DFT-r2SCAN predicts that Na4LiI5(010) in #71 (film thickness 12.7 Å) has a γ_surf of 0.12 J m⁻².
MACE-MPA-0 (machine-learned potential) predicts that Zr4CrZn3(110) in #123 (film thickness 6.9 Å) has a γ_surf of 1.63 J m⁻².
WC gives the (100) surface of Ag5Cu3 in I4mm (5.9 Å film) (remark: doubtful: it includes the strain energy of another functional's geometry) a γ_surf of 1.42 J m⁻².
EAM (force field) gives the (100) surface of CoNiCu in P4/nmm (6.2 Å film) a γ_surf of 2.01 J m⁻².
DFT-HSE06 gives Cd2Hg2ZnS5(010) in #8 (film thickness 4.1 Å) a γ_surf of 0.24 J m⁻².
DFT-r2SCAN predicts that NaBi3O4Br2(110) in #38 (film thickness 5.9 Å) has a γ_surf of 0.60 J m⁻².
DFT-PBEsol gives Sr2CoReO6(010) in #14 (film thickness 11.0 Å) (remark: not the ground state) a γ_surf of 1.20 J m⁻².
WC predicts that AgIn2AsSe2(100) in #119 (film thickness 8.5 Å) (remark: doubtful: it includes the strain energy of another functional's geometry) has a γ_surf of 0.41 J m⁻².
EAM (force field) gives AuAg4(101) in #139 (film thickness 8.5 Å) a γ_surf of 1.10 J m⁻².
DFT (LDA) predicts that the (11-20) surface of CuAl3 in R-3m (7.0 Å film) (remark: doubtful: it includes the strain energy of another functional's geometry) has a γ_surf of 1.32 J m⁻².
DFT-HSE06 gives monoclinic germanium oxide(001) (film thickness 4.4 Å) a γ_surf of 1.46 J m⁻².
DFT-HSE06 gives In3Se(10-10) in #166 (film thickness 3.4 Å) (remark: doubtful: it includes the strain energy of another functional's geometry) a γ_surf of 0.29 J m⁻².
BLYP predicts that the (001) surface of Ca2SiS4 (calcium thiosilicate) in #70 (film thickness 11.2 Å) (remark: doubtful: it includes the strain energy of another functional's geometry) has a γ_surf of 0.30 J m⁻².
PBEsol+D3(BJ) gives AuCu(11-20) in #166 (film thickness 12.7 Å) (remark: doubtful: it includes the strain energy of another functional's geometry) a γ_surf of 2.16 J m⁻².
PET-OMat-S (machine-learned potential) predicts that C40 tantalum digermanide(0001) (film thickness 11.2 Å) has a γ_surf of 1.48 J m⁻².
DFT-r2SCAN predicts that the (10-10) surface of Y3NiIn5 in P-62m (6.4 Å film) has a γ_surf of 1.05 J m⁻².